Simulation summary

## 4H-SiC, S_C defect, 4H, C h-site, charge state 0, defect density 1e20 cm-3, isotropic average
PBEsol (partly with r²SCAN force constants) + T-matrix and Boltzmann transport results
remark: the same calculation in r2SCAN missed its lab check; from a small supercell, whose images affect the defect strongly
suppression of the phonon thermal conductivity at room temperature: 49 %
extra thermal resistivity at room temperature: 2.2 m K/kW